DFT results

r²SCAN predicts that Mg2CoSn2 [P21/m] has a NN Co–Sn separation of 2.53 Å and a NN Mg–Co separation of 2.68 Å.